MnSn2F6 (No. 15); r2SCAN+U+rVV10; shortest Mn–F distance 2.04 Å; shortest Sn–F distance 2.05 Å
uranium nitride chloride (UNCl) (No. 129); r2SCAN; shortest U–N distance 2.29 Å; shortest U–Cl distance 3.15 Å
Gd2Ti4O11 (C2/c); r2SCAN; shortest Ti–O distance 1.75 Å; shortest Gd–O distance 2.30 Å
NaMgBO3 (No. 15); r2SCAN; shortest B–O distance 1.38 Å; shortest Mg–O distance 2.07 Å; shortest Na–O distance 2.50 Å
LaWO4Cl (No. 62); r2SCAN; shortest W–O distance 1.77 Å; shortest La–O distance 2.42 Å; shortest La–Cl distance 3.03 Å
LaNb3O9 (No. 11); r2SCAN; shortest Nb–O distance 1.83 Å; shortest La–O distance 2.48 Å
Sr2ScAlS5 (Cmc21); r2SCAN; shortest Al–S distance 2.20 Å; shortest Sc–S distance 2.47 Å; shortest Sr–S distance 2.96 Å
K3NaP2O6F2 (No. 164); r2SCAN; shortest P–O distance 1.51 Å; shortest P–F distance 1.63 Å; shortest Na–O distance 2.39 Å; shortest K–F distance 2.61 Å; shortest K–O distance 2.84 Å
Sr3SnSe4 (No. 25); r2SCAN+rVV10; shortest Sn–Se distance 2.86 Å; shortest Sr–Se distance 3.08 Å
Sr2Mg17 (P63/mmc); r2SCAN; nearest-neighbour spacing d(Mg–Mg) 3.03 Å; shortest Sr–Mg distance 3.63 Å
β-K2Hg3Ge2S8; r2SCAN+rVV10; shortest Ge–S distance 2.17 Å; shortest Hg–S distance 2.36 Å; shortest K–S distance 3.21 Å
ThRu4P12 (No. 204); r2SCAN; nearest-neighbour spacing d(P–P) 2.33 Å; shortest Ru–P distance 2.35 Å; shortest Th–P distance 3.10 Å
KFe2Mo2O10H3 (No. 12); r2SCAN+U; shortest O–H distance 0.97 Å; shortest Mo–O distance 1.73 Å; shortest Fe–O distance 2.06 Å; shortest K–O distance 2.69 Å
KNa2CuO2 (I4mm); r2SCAN; shortest Cu–O distance 1.78 Å; shortest Na–O distance 2.26 Å; shortest K–O distance 2.76 Å
trimanganese carbide (Mn3C) (No. 62); r2SCAN; shortest Mn–C distance 2.04 Å
MoO(P2O7) (No. 12); r2SCAN+rVV10; shortest P–O distance 1.46 Å; shortest Mo–O distance 1.66 Å
kesterite Ag2ZnSnTe4; r2SCAN+rVV10; shortest Zn–Te distance 2.63 Å; shortest Ag–Te distance 2.76 Å; shortest Sn–Te distance 2.78 Å
ScTaO4 (P21/c); r2SCAN; shortest Ta–O distance 1.95 Å; shortest Sc–O distance 2.09 Å
β′-lithium nickel phosphate; r2SCAN+U; shortest P–O distance 1.52 Å; shortest Li–O distance 1.92 Å; shortest Ni–O distance 2.02 Å
MnAsO4·H2O (No. 15); r2SCAN+U; shortest H–O distance 0.99 Å; shortest As–O distance 1.68 Å; shortest Mn–O distance 1.91 Å
HgWO4 (C2/c); r2SCAN; shortest W–O distance 1.74 Å; shortest Hg–O distance 2.05 Å
D022 tantalum trialuminide; r2SCAN; nearest-neighbour spacing d(Al–Al) 2.71 Å; shortest Ta–Al distance 2.71 Å
LaAsP4 (No. 11); r2SCAN; nearest-neighbour spacing d(P–P) 2.16 Å; shortest As–P distance 2.33 Å; shortest La–P distance 3.09 Å
AlPO4 (I-4); r2SCAN; shortest P–O distance 1.53 Å; shortest Al–O distance 1.74 Å
TlCr3S5 (No. 12); r2SCAN; shortest Cr–S distance 2.36 Å; shortest Tl–S distance 3.15 Å
spinel HgAl2S4; r2SCAN; shortest Al–S distance 2.43 Å; shortest Hg–S distance 2.50 Å
anti-Ruddlesden-Popper Na4OI2; r2SCAN; shortest Na–O distance 2.26 Å; shortest Na–I distance 3.28 Å
dimolybdenum carbide (Mo2C) (No. 162); r2SCAN; shortest Mo–C distance 2.10 Å
Ga2V3O8 (No. 15); r2SCAN+U; shortest Ga–O distance 1.83 Å; shortest V–O distance 1.88 Å
MgZrN2 (No. 62); r2SCAN; shortest Zr–N distance 2.09 Å; shortest Mg–N distance 2.12 Å
PrZn3P3 (No. 194); r2SCAN; shortest Zn–P distance 2.33 Å; shortest Pr–P distance 2.94 Å
CaGa2P2 (No. 194); r2SCAN; shortest Ga–P distance 2.43 Å; shortest Ca–P distance 2.92 Å